harmonic transition-state theory on optB88-vdW//rev-vdW-DF2 run on the reaction SiHOH* → SiOH* + H* on Ru(0001) (remark: the same calculation in rev-vdW-DF2 missed its lab check on barriers; no saddle was found on the path) finished: log10 of the backward rate constant in s⁻¹ (300 °C, per site at unit coverages) = 11.3